Relaxed structures from a DFT study of an O vacancy near the interface of nitrided SiO2 on the polar faces of 4H-SiC

They can include metastable forms and reference structures, such as a clean host or a free molecule. Learned potentials proposed many of the starting structures, and made any amorphous part.

A reaction's end (C83H5N13O62Si122), relaxed in r2SCAN:
285
Lattice="11.0972 0 0 -0.4268 11.089 0 -0.4669 -0.38 26.8402" pbc="T T T"
C 7.976 0.672 0.53
C 6.264 6.474 0.523
C 2.016 2.031 0.713
C 3.237 7.259 0.701
C 0.186 7.926 0.692
C 10.125 2.914 0.778
N 8.341 8.757 0.841
N 4.987 1.348 0.913
N 7.076 3.576 0.934
C 1.188 5.03 0.853
N 5.386 9.54 0.854
N 2.427 10.218 0.937
N 10.523 10.943 0.883
N 4.16 4.252 0.972
N 9.226 5.782 0.965
Si 5.009 7.8 1.199
Si 7.079 9.975 1.233
Si 9.719 1.107 1.297
Si 6.658 1.856 1.341
Si 7.968 7.021 1.26
Si 1.968 8.524 1.346
Si 10.014 9.258 1.281
Si 1.558 0.295 1.351
Si 3.738 2.56 1.364
Si 0.755 3.304 1.42
Si 8.788 4.108 1.429
Si 5.803 4.796 1.375
Si 2.912 5.489 1.421
Si 4.119 10.72 1.351
Si -0.186 6.225 1.451
C 1.554 0.354 3.241
C 9.664 1.113 3.2
C 6.692 1.838 3.224
C 7.934 7.026 3.188
C 4.963 7.751 3.152
C 1.963 8.479 3.234
C 10.094 9.217 3.192
C 7.107 10.008 3.163
C 4.119 10.711 3.237
C 3.692 2.567 3.254
C 0.726 3.311 3.285
C 8.81 4.063 3.284
C 5.835 4.817 3.251
C 2.854 5.54 3.286
C -0.149 6.262 3.3
Si 6.668 8.268 3.815
Si 3.69 8.98 3.844
Si 8.812 10.464 3.83
Si 6.254 0.117 3.861
Si 3.265 0.844 3.883
Si 0.28 1.582 3.877
Si 8.388 2.329 3.877
Si 5.406 3.077 3.872
Si 2.433 3.807 3.906
Si 10.527 4.539 3.911
Si 7.53 5.316 3.884
Si 4.56 6.05 3.877
Si 1.563 6.766 3.898
Si 9.645 7.512 3.859
Si 0.692 9.716 3.866
C 6.674 8.263 5.738
C 8.814 10.464 5.739
C 6.255 0.122 5.765
C 3.27 0.854 5.778
C 0.28 1.589 5.769
C 8.392 2.334 5.769
C 5.414 3.081 5.766
C 2.427 3.816 5.788
C 10.527 4.55 5.789
C 7.536 5.309 5.773
C 4.56 6.046 5.771
C 1.563 6.772 5.787
C 9.657 7.517 5.759
C 3.692 8.985 5.758
C 0.702 9.719 5.764
Si 1.561 0.352 6.39
Si 9.669 1.092 6.382
Si 6.686 1.844 6.4
Si 3.709 2.584 6.398
Si 0.716 3.318 6.399
Si 8.811 4.069 6.39
Si 5.832 4.81 6.401
Si 2.856 5.547 6.401
Si -0.154 6.289 6.392
Si 7.954 7.034 6.395
Si 4.976 7.767 6.397
Si 1.987 8.496 6.408
Si 10.092 9.238 6.392
Si 7.107 9.979 6.385
Si 4.122 10.71 6.399
C 1.567 0.353 8.272
C 9.671 1.092 8.264
C 6.687 1.85 8.293
C 3.717 2.591 8.28
C 0.718 3.325 8.281
C 8.808 4.078 8.266
C 5.831 4.81 8.295
C 2.861 5.551 8.283
C -0.153 6.298 8.273
C 7.962 7.033 8.294
C 4.976 7.765 8.296
C 1.988 8.499 8.31
C 10.099 9.246 8.291
C 7.108 9.981 8.286
C 4.122 10.714 8.3
Si -0.134 -0.118 8.924
Si 7.967 0.617 8.923
Si 4.98 1.354 8.931
Si 2.018 2.068 8.881
Si 10.075 2.827 8.858
Si 7.113 3.582 8.925
Si 4.128 4.316 8.939
Si 1.146 5.086 8.881
Si 9.249 5.795 8.921
Si 6.255 6.535 8.933
Si 3.272 7.268 8.946
Si 0.274 8.011 8.941
Si 8.393 8.76 8.928
Si 5.403 9.483 8.937
Si 2.414 10.224 8.947
C 2.031 2.062 10.745
C 10.072 2.83 10.71
C 1.151 5.101 10.746
C -0.123 -0.104 10.834
C 7.972 0.627 10.825
C 4.978 1.359 10.83
C 7.123 3.59 10.824
C 9.257 5.796 10.827
C 6.261 6.538 10.833
C 8.399 8.773 10.827
C 5.399 9.478 10.842
C 4.133 4.322 10.854
C 3.266 7.264 10.858
C 0.265 8.012 10.855
C 2.41 10.222 10.863
Si 0.718 3.329 11.15
Si 9.694 1.137 11.432
Si 6.685 1.867 11.442
Si 8.851 4.059 11.433
Si 7.976 7.042 11.435
Si 1.577 0.389 11.5
Si 3.691 2.594 11.464
Si 5.852 4.816 11.479
Si 2.831 5.536 11.491
Si -0.134 6.271 11.487
Si 4.972 7.745 11.49
Si 1.971 8.489 11.488
Si 10.104 9.276 11.474
Si 7.104 9.994 11.455
Si 4.126 10.721 11.465
C 0.724 3.326 12.876
C 9.713 1.169 13.333
C 6.671 1.883 13.316
C 7.989 7.058 13.303
C 7.097 10.009 13.347
C 3.679 2.609 13.379
C 8.89 4.049 13.354
C 5.896 4.832 13.399
C 2.815 5.502 13.438
C -0.137 6.252 13.449
C 4.957 7.721 13.415
C 1.957 8.482 13.377
C 10.101 9.313 13.387
C 4.125 10.713 13.361
C 1.583 0.416 13.498
Si 0.346 1.836 13.9
Si 8.396 2.358 13.926
Si 2.201 3.733 13.896
Si -0.386 4.38 13.902
Si 7.657 5.331 13.931
Si 3.674 8.982 13.934
Si 6.243 0.162 13.962
Si 3.326 0.889 14.024
Si 5.412 3.13 14.002
Si 9.668 7.585 13.961
Si 6.688 8.262 13.974
Si 8.791 10.554 13.951
Si 4.544 5.964 14.064
Si 1.558 6.732 14.101
Si 0.709 9.744 14.073
C 0.719 3.296 15.198
O 7.967 5.454 15.545
H 6.701 8.252 15.456
O 8.382 2.2 15.568
O 3.484 8.945 15.559
O 8.54 10.746 15.589
N 6.291 0.423 15.711
O 3.636 0.98 15.654
O 4.558 5.694 15.711
N 9.508 7.782 15.676
N 5.366 3.119 15.769
N 0.734 9.438 15.823
N 1.631 6.806 15.889
Si 7.916 0.767 16.207
Si 5.051 1.483 16.325
H 0.7 3.272 16.287
Si 2.131 8.453 16.308
Si 9.003 6.322 16.439
O 10.374 5.452 16.724
Si -0.624 8.79 16.706
Si 5.026 4.517 16.754
Si 0.613 6.277 17.218
O 6.152 5.195 17.724
O 0.023 7.709 17.746
O 7.916 0.903 17.787
O 8.261 6.774 17.771
O 2.587 8.465 17.837
O 9.767 9.726 17.827
O 3.949 3.967 17.881
O 4.922 1.556 17.951
Si 6.911 6.363 18.541
O 1.144 5.689 18.66
O 6.007 7.701 18.697
O 0.359 0.658 18.822
Si 4.043 2.638 18.822
O 2.567 2.032 19.061
Si 10.056 10.502 19.212
Si 7.659 0.427 19.302
Si 2.507 8.88 19.382
O 6.082 10.364 19.358
O 2.149 10.456 19.43
Si 1.773 0.761 19.615
O 9.067 -0.159 19.793
Si 5.584 8.855 19.754
O 7.468 5.836 19.957
O 3.994 8.779 19.993
Si 0.714 6.413 20.093
O 1.467 7.872 20.121
O 7.441 1.777 20.17
O 4.672 2.892 20.293
O 10.17 6.276 20.252
O -0.347 9.811 20.546
Si 8.812 5.557 20.821
O 8.973 3.928 20.883
O 1.422 0.864 21.208
O 6.272 8.459 21.158
Si 7.983 2.738 21.369
O 1.285 5.7 21.439
Si 5.18 2.683 21.817
Si 0.233 10.648 21.837
O 6.63 3.408 21.999
O 7.556 10.545 22.097
O 5.448 1.117 22.17
O 8.467 6.089 22.301
O 8.746 1.876 22.516
Si 6.659 9.266 22.487
O 10.534 -0.015 22.779
O 1.285 9.874 22.802
O 4.144 3.235 22.914
Si 8.994 0.341 22.984
Si 1.411 5.82 23.047
O 5.348 9.819 23.255
O 7.537 8.317 23.411
Si 5.294 0.246 23.527
O 2.523 6.91 23.498
O 1.914 4.399 23.606
Si 7.715 6.73 23.569
O 3.733 0.223 23.844
O -0.008 6.171 23.751
O 6.307 6.055 23.921
Si 3.272 3.749 24.179
Si 2.072 10.33 24.157
O 8.622 -0.029 24.538
H 6.83 3.898 24.622
O 6.154 0.884 24.774
O 8.677 6.583 24.842
Si 3.08 7.505 24.899
O 2.649 9.055 24.933
O 4.179 4.787 25.017
O 1.544 0.125 25.113
O 2.698 2.545 25.114
Si 10.165 6.057 25.079
O -0.016 2.155 25.194
O 4.647 7.312 25.186
O 8.309 2.312 25.329
Si 5.446 5.823 25.332
O 9.977 4.457 25.399
Si 7.619 0.811 25.503
O 6.633 4.34 25.457
Si 1.462 1.645 25.675
Si 9.768 2.899 25.799
O 2.37 6.722 26.148
O -0.291 7.138 26.131
H 6.631 3.686 26.224
H 0.777 4.658 26.603

A reaction's end (C83H5N13O62Si122), relaxed in r2SCAN:
285
Lattice="11.0972 0 0 -0.4268 11.089 0 -0.4669 -0.38 26.8402" pbc="T T T"
C 7.982 0.711 0.562
C 2.034 2.058 0.701
C 3.295 7.287 0.743
C 0.183 7.949 0.686
C 10.131 2.937 0.81
N 5.01 1.39 0.933
C 1.214 5.067 0.877
C 6.322 6.626 0.875
N 8.373 8.804 0.905
N 5.401 9.577 0.9
N 2.452 10.253 0.949
N 10.546 10.977 0.912
N 7.107 3.617 0.999
N 4.196 4.307 0.957
N 9.236 5.832 1.013
Si 9.73 1.138 1.327
Si 1.99 8.553 1.333
Si 10.042 9.298 1.314
Si 7.099 10.018 1.278
Si 1.581 0.329 1.374
Si 6.682 1.919 1.373
Si 3.764 2.607 1.358
Si 0.77 3.335 1.426
Si 8.779 4.142 1.449
Si 5.856 4.831 1.389
Si 2.944 5.522 1.449
Si 8.035 7.098 1.431
Si 5.021 7.877 1.371
Si 4.138 10.77 1.381
Si -0.167 6.255 1.475
C 9.682 1.142 3.227
C 1.985 8.509 3.237
C 10.124 9.251 3.226
C 7.126 10.042 3.205
C 1.579 0.39 3.26
C 6.709 1.869 3.258
C 3.712 2.61 3.258
C 0.747 3.341 3.296
C 8.835 4.099 3.313
C 5.856 4.853 3.284
C 2.882 5.571 3.312
C -0.121 6.298 3.326
C 7.989 7.075 3.304
C 4.973 7.807 3.261
C 4.137 10.751 3.267
Si 6.273 0.154 3.894
Si 3.287 0.889 3.9
Si 0.3 1.615 3.893
Si 8.407 2.365 3.901
Si 5.428 3.116 3.895
Si 2.453 3.84 3.922
Si 10.55 4.571 3.931
Si 7.554 5.343 3.927
Si 4.584 6.077 3.919
Si 1.59 6.797 3.917
Si 9.692 7.55 3.923
Si 6.697 8.311 3.886
Si 3.696 9.028 3.894
Si 0.72 9.75 3.884
Si 8.836 10.497 3.861
C 6.275 0.149 5.794
C 3.29 0.889 5.795
C 0.3 1.618 5.785
C 8.413 2.362 5.793
C 5.433 3.109 5.789
C 2.447 3.844 5.805
C 10.551 4.58 5.81
C 7.557 5.335 5.81
C 4.581 6.073 5.806
C 1.588 6.803 5.808
C 9.692 7.548 5.808
C 6.697 8.295 5.79
C 3.704 9.021 5.796
C 0.727 9.749 5.782
C 8.836 10.491 5.767
Si 1.582 0.383 6.404
Si 9.69 1.121 6.402
Si 6.706 1.873 6.42
Si 3.729 2.614 6.415
Si 0.736 3.345 6.415
Si 8.834 4.095 6.412
Si 5.853 4.835 6.428
Si 2.876 5.574 6.422
Si -0.126 6.314 6.42
Si 7.981 7.06 6.427
Si 4.992 7.796 6.427
Si 2.005 8.525 6.434
Si 10.118 9.269 6.421
Si 7.129 10.011 6.418
Si 4.139 10.744 6.424
C 1.585 0.376 8.286
C 9.692 1.115 8.281
C 6.708 1.874 8.312
C 3.735 2.615 8.295
C 0.738 3.347 8.296
C 8.83 4.099 8.287
C 5.851 4.832 8.317
C 2.879 5.573 8.302
C -0.131 6.318 8.297
C 7.984 7.055 8.321
C 4.994 7.788 8.318
C 2.005 8.522 8.331
C 10.121 9.271 8.315
C 7.129 10.006 8.311
C 4.141 10.74 8.32
Si -0.115 -0.095 8.941
Si 7.988 0.64 8.941
Si 5 1.379 8.944
Si 2.037 2.09 8.893
Si 10.095 2.848 8.875
Si 7.134 3.604 8.942
Si 1.165 5.105 8.898
Si 9.27 5.814 8.941
Si 8.414 8.782 8.947
Si 4.147 4.338 8.952
Si 6.274 6.557 8.951
Si 3.289 7.29 8.962
Si 0.293 8.032 8.96
Si 5.422 9.506 8.953
Si 2.431 10.247 8.96
C 10.089 2.845 10.726
C -0.107 -0.087 10.847
C 7.992 0.643 10.839
C 4.997 1.377 10.839
C 2.047 2.079 10.754
C 7.142 3.607 10.838
C 1.167 5.115 10.759
C 9.274 5.809 10.844
C 6.279 6.554 10.847
C 8.419 8.788 10.842
C 4.151 4.338 10.861
C 3.283 7.28 10.869
C 0.282 8.027 10.869
C 5.418 9.493 10.853
C 2.426 10.24 10.87
Si 0.735 3.344 11.161
Si 9.712 1.153 11.447
Si 6.704 1.882 11.448
Si 8.869 4.073 11.449
Si 7.994 7.057 11.447
Si 1.591 0.404 11.506
Si 3.708 2.611 11.466
Si 5.869 4.831 11.486
Si 2.848 5.549 11.494
Si -0.118 6.285 11.497
Si 4.99 7.76 11.5
Si 1.988 8.506 11.492
Si 10.122 9.29 11.486
Si 7.125 10.008 11.462
Si 4.145 10.735 11.464
C 0.737 3.336 12.886
C 9.729 1.179 13.35
C 6.69 1.89 13.317
C 8.004 7.066 13.313
C 7.118 10.014 13.35
C 3.692 2.619 13.374
C 8.905 4.057 13.372
C 5.908 4.838 13.402
C 2.829 5.51 13.429
C 4.974 7.729 13.423
C 1.974 8.496 13.376
C 10.118 9.321 13.398
C 4.144 10.719 13.352
C 1.594 0.424 13.495
C -0.124 6.262 13.452
Si 6.263 0.163 13.947
Si 0.363 1.847 13.91
Si 8.41 2.365 13.942
Si 2.218 3.744 13.898
Si -0.369 4.391 13.914
Si 7.666 5.339 13.936
Si 3.691 8.992 13.931
Si 3.336 0.893 13.998
Si 5.427 3.132 13.993
Si 9.682 7.593 13.97
Si 6.703 8.27 13.982
Si 8.81 10.561 13.961
Si 4.553 5.968 14.061
Si 1.574 6.743 14.08
Si 0.726 9.752 14.079
C 0.743 3.309 15.208
H 6.714 8.265 15.463
O 3.634 0.964 15.621
O 8.388 2.193 15.584
O 7.954 5.465 15.553
O 3.502 8.956 15.556
O 8.561 10.743 15.6
N 6.309 0.402 15.692
O 4.54 5.671 15.701
N 9.513 7.792 15.684
N 5.38 3.096 15.755
N 0.753 9.438 15.829
N 1.647 6.806 15.856
Si 7.924 0.755 16.212
Si 5.056 1.449 16.276
H 0.73 3.284 16.297
Si 2.152 8.446 16.297
Si 8.989 6.336 16.443
Si 5.005 4.485 16.734
O 10.362 5.457 16.704
Si -0.603 8.786 16.712
Si 0.629 6.258 17.162
O 6.105 5.181 17.715
O 0.053 7.684 17.724
O 7.911 0.867 17.796
O 3.914 3.899 17.828
O 8.209 6.788 17.757
O 2.631 8.419 17.821
O 4.877 1.46 17.883
O 9.8 9.701 17.852
Si 6.86 6.355 18.523
O 1.212 5.656 18.573
Si 3.995 2.544 18.727
O 5.946 7.68 18.72
O 0.262 0.666 18.915
O 2.51 1.984 19.019
Si 7.621 0.372 19.3
O 6.01 10.346 19.343
Si 10.013 10.456 19.262
Si 2.478 8.85 19.354
O 2.065 10.413 19.355
Si 1.724 0.725 19.618
Si 5.533 8.842 19.773
O 8.558 10.79 19.805
O 7.424 5.8 19.926
O 10.149 6.135 19.978
Si 0.685 6.373 19.974
O 3.942 8.777 20.031
O 4.732 2.707 20.142
O 1.423 7.838 20.065
O 7.431 1.711 20.184
O -0.381 9.781 20.6
Si 8.819 5.521 20.697
O 8.84 3.903 20.937
O 1.464 0.797 21.231
O 6.248 8.469 21.172
Si 7.871 2.688 21.409
O 1.147 5.697 21.37
Si 5.069 2.415 21.684
Si 0.227 10.618 21.878
O 6.446 3.236 22.011
O 5.435 0.889 22.12
O 8.728 6.271 22.114
O 7.581 10.483 22.192
O 3.722 2.742 22.506
Si 6.662 9.211 22.531
O 8.676 1.858 22.552
O 10.54 0.026 22.806
O 1.256 9.815 22.847
Si 8.992 0.344 23.041
Si 1.244 5.709 22.976
O 6.375 5.828 23.186
O 1.608 4.181 23.347
Si 7.777 6.634 23.344
O 7.502 8.209 23.44
O 5.369 9.711 23.359
O 2.401 6.717 23.497
Si 5.295 0.141 23.555
Si 2.981 3.45 23.746
O -0.105 6.126 23.756
O 3.74 0.121 23.907
O 4.045 4.579 24.145
Si 2.08 10.221 24.197
Si 5.325 5.505 24.373
O 8.646 0.03 24.611
O 8.545 6.33 24.726
O 6.147 0.858 24.759
O 4.703 6.969 24.787
Si 3.106 7.334 24.812
O 2.721 8.9 24.871
O 2.561 2.454 24.951
Si 10.078 6.004 25.088
O 1.549 0.005 25.175
O -0.101 2.028 25.218
H 6.83 4.056 25.242
O 8.232 2.391 25.367
Si 7.59 0.861 25.534
O 10.025 4.414 25.462
O 6.173 4.713 25.502
Si 1.403 1.556 25.665
Si 9.739 2.867 25.833
O -0.393 7.138 26.111
O 2.556 6.633 26.171
H 0.803 4.699 26.628
H 5.919 6.318 26.639

A reaction's end (C83H5N13O62Si122), relaxed in HSE06:
285
Lattice="11.0972 0 0 -0.4268 11.089 0 -0.4669 -0.38 26.8402" pbc="T T T"
C 8 0.687 0.556
C 6.242 6.512 0.555
C 2.025 2.063 0.726
C 3.256 7.303 0.723
C 0.206 7.948 0.708
C 10.125 2.946 0.784
N 4.998 1.373 0.937
N 7.075 3.607 0.933
C 1.187 5.061 0.864
N 8.348 8.782 0.865
N 5.394 9.562 0.891
N 10.534 10.969 0.906
N 4.162 4.278 0.993
N 9.219 5.818 0.98
N 2.437 10.247 0.962
Si 9.73 1.135 1.316
Si 6.674 1.887 1.349
Si 7.976 7.058 1.287
Si 5.004 7.843 1.277
Si 10.027 9.284 1.292
Si 7.091 10.004 1.263
Si 1.566 0.325 1.364
Si 3.746 2.584 1.381
Si 0.755 3.332 1.428
Si 8.771 4.133 1.421
Si 5.811 4.803 1.378
Si 2.917 5.519 1.432
Si 1.974 8.556 1.374
Si 4.127 10.752 1.377
Si -0.188 6.251 1.468
C 9.675 1.138 3.215
C 6.702 1.86 3.235
C 7.934 7.051 3.204
C 4.97 7.777 3.192
C 10.103 9.239 3.203
C 7.116 10.03 3.185
C 1.563 0.38 3.255
C 3.699 2.59 3.268
C 0.731 3.335 3.294
C 8.812 4.087 3.285
C 5.841 4.842 3.257
C 2.858 5.566 3.297
C -0.147 6.285 3.314
C 1.972 8.503 3.255
C 4.127 10.735 3.259
Si 6.678 8.294 3.841
Si 8.823 10.489 3.842
Si 6.263 0.142 3.876
Si 3.272 0.869 3.898
Si 0.288 1.607 3.888
Si 8.396 2.354 3.885
Si 5.415 3.099 3.879
Si 2.438 3.831 3.914
Si 10.529 4.559 3.917
Si 7.535 5.335 3.892
Si 4.565 6.067 3.892
Si 1.566 6.789 3.91
Si 9.65 7.535 3.871
Si 3.694 9.008 3.87
Si 0.699 9.741 3.878
C 8.822 10.483 5.747
C 6.263 0.141 5.776
C 3.276 0.874 5.788
C 0.288 1.609 5.777
C 8.399 2.353 5.775
C 5.422 3.101 5.772
C 2.433 3.836 5.795
C 10.532 4.569 5.794
C 7.541 5.328 5.779
C 4.566 6.064 5.781
C 1.569 6.791 5.796
C 9.662 7.537 5.767
C 6.681 8.283 5.754
C 3.698 9.005 5.774
C 0.709 9.738 5.773
Si 1.567 0.371 6.396
Si 9.677 1.111 6.386
Si 6.694 1.864 6.405
Si 3.717 2.603 6.402
Si 0.722 3.337 6.403
Si 8.816 4.088 6.393
Si 5.839 4.828 6.408
Si 2.862 5.565 6.407
Si -0.149 6.307 6.396
Si 7.961 7.051 6.403
Si 4.982 7.785 6.408
Si 1.992 8.515 6.417
Si 10.098 9.257 6.399
Si 7.115 9.999 6.394
Si 4.128 10.731 6.409
C 1.573 0.366 8.275
C 9.678 1.106 8.265
C 6.694 1.866 8.296
C 3.724 2.607 8.282
C 0.726 3.341 8.284
C 8.814 4.093 8.267
C 5.837 4.825 8.299
C 2.868 5.566 8.287
C -0.147 6.313 8.275
C 7.968 7.047 8.299
C 4.982 7.779 8.301
C 1.994 8.514 8.316
C 10.106 9.261 8.295
C 7.114 9.996 8.29
C 4.129 10.729 8.306
Si -0.128 -0.104 8.926
Si 7.974 0.632 8.923
Si 4.987 1.369 8.932
Si 2.026 2.081 8.879
Si 10.081 2.841 8.854
Si 7.119 3.596 8.925
Si 4.134 4.331 8.941
Si 1.153 5.102 8.88
Si 9.256 5.809 8.922
Si 6.261 6.549 8.935
Si 0.28 8.024 8.943
Si 8.4 8.775 8.929
Si 5.409 9.497 8.939
Si 3.277 7.282 8.95
Si 2.42 10.238 8.951
C 2.039 2.07 10.74
C 10.077 2.84 10.702
C 1.159 5.114 10.743
C -0.116 -0.094 10.831
C 7.979 0.638 10.82
C 4.984 1.369 10.828
C 7.129 3.601 10.82
C 9.264 5.806 10.824
C 6.267 6.549 10.832
C 8.405 8.784 10.824
C 5.405 9.487 10.841
C 4.139 4.333 10.852
C 3.272 7.273 10.859
C 0.271 8.021 10.853
C 2.416 10.231 10.864
Si 0.725 3.339 11.133
Si 9.701 1.148 11.424
Si 6.691 1.877 11.434
Si 8.858 4.068 11.426
Si 7.983 7.052 11.428
Si 7.11 10.005 11.447
Si 1.584 0.398 11.499
Si 3.697 2.603 11.459
Si 5.859 4.826 11.474
Si 2.838 5.545 11.491
Si -0.128 6.28 11.484
Si 4.978 7.755 11.49
Si 1.976 8.496 11.486
Si 10.11 9.284 11.469
Si 4.132 10.73 11.461
C 0.731 3.333 12.857
C 9.722 1.176 13.321
C 6.678 1.89 13.305
C 8.899 4.053 13.342
C 7.995 7.065 13.293
C 7.103 10.017 13.334
C 3.683 2.617 13.37
C 5.904 4.837 13.39
C 2.821 5.506 13.437
C -0.133 6.255 13.441
C 4.963 7.725 13.413
C 1.96 8.485 13.374
C 10.107 9.317 13.38
C 4.132 10.716 13.355
C 1.589 0.421 13.492
Si 6.251 0.169 13.949
Si 0.353 1.844 13.881
Si 8.403 2.363 13.913
Si 2.204 3.737 13.879
Si -0.378 4.384 13.886
Si 7.667 5.337 13.917
Si 3.677 8.985 13.93
Si 8.798 10.561 13.934
Si 3.334 0.895 14.014
Si 5.417 3.134 13.989
Si 9.673 7.588 13.954
Si 6.695 8.27 13.962
Si 4.554 5.965 14.063
Si 1.56 6.732 14.099
Si 0.713 9.746 14.067
C 0.725 3.299 15.17
H 6.712 8.267 15.442
O 7.982 5.457 15.527
O 3.651 0.984 15.638
O 8.393 2.2 15.552
O 3.477 8.943 15.553
O 8.55 10.748 15.568
N 6.305 0.429 15.695
O 4.58 5.688 15.707
N 9.509 7.779 15.669
N 5.375 3.118 15.751
N 0.731 9.431 15.813
N 1.628 6.798 15.886
Si 7.93 0.768 16.186
Si 5.065 1.487 16.306
H 0.705 3.271 16.257
Si 2.124 8.443 16.294
Si 9.02 6.311 16.426
Si 5.046 4.507 16.746
O 10.391 5.444 16.698
Si -0.623 8.785 16.7
Si 0.61 6.274 17.223
O 6.19 5.144 17.717
O 0.016 7.702 17.738
O 7.953 0.885 17.766
O 8.294 6.727 17.776
O 2.569 8.437 17.824
O 9.776 9.718 17.825
O 4.946 1.562 17.929
O 3.965 3.963 17.87
Si 6.943 6.314 18.539
O 6.017 7.642 18.632
O 1.097 5.678 18.68
O 0.351 0.646 18.811
Si 4.047 2.626 18.8
O 2.574 1.997 18.981
Si 10.053 10.491 19.215
Si 7.661 0.388 19.264
O 6.087 10.323 19.28
Si 2.508 8.849 19.368
O 2.147 10.425 19.409
Si 1.783 0.741 19.569
Si 5.6 8.81 19.673
O 9.051 -0.206 19.801
O 4.013 8.741 19.939
O 7.499 5.798 19.963
O 7.419 1.72 20.149
Si 0.711 6.385 20.134
O 1.466 7.848 20.12
O 4.63 2.862 20.288
O 10.171 6.221 20.381
O -0.325 9.826 20.545
O 8.973 3.85 20.919
Si 8.793 5.479 20.888
O 6.348 8.402 21.035
O 1.464 0.881 21.161
Si 7.95 2.664 21.366
O 1.342 5.689 21.463
Si 5.155 2.725 21.817
Si 0.27 10.685 21.812
O 6.621 3.42 21.93
O 5.445 1.186 22.23
O 7.667 10.28 22.269
O 8.348 5.939 22.383
Si 6.565 9.124 22.442
O 8.621 1.736 22.515
O 10.579 0.053 22.736
O 1.321 9.94 22.796
O 4.143 3.389 22.869
O 5.186 9.779 22.949
Si 9.03 0.25 23.033
Si 1.476 5.822 23.07
Si 5.314 0.183 23.486
O 2.543 6.969 23.5
O 7.051 8.017 23.468
O 1.999 4.445 23.685
Si 7.689 6.578 23.702
O 0.058 6.155 23.774
O 3.776 0.256 23.899
Si 3.379 3.798 24.241
Si 2.077 10.407 24.16
H 6.332 3.472 24.41
O 6.571 5.672 24.468
O 8.829 -0.044 24.627
O 6.315 0.45 24.736
O 8.836 6.826 24.782
Si 3.083 7.594 24.884
O 2.605 9.118 24.948
O 5.73 2.967 24.965
O 1.544 0.217 25.093
O 4.148 4.95 25.105
Si 10.221 6.102 25.088
O 4.693 7.455 25.067
O 0.033 2.29 25.217
O 2.765 2.597 25.159
O 8.331 2.28 25.33
O 9.881 4.521 25.403
Si 7.707 0.742 25.509
Si 5.334 6.005 25.477
Si 1.494 1.726 25.684
Si 9.756 2.939 25.798
H 6.091 3.078 25.855
O 2.468 6.805 26.168
O -0.208 7.13 26.174
H 0.769 4.682 26.614
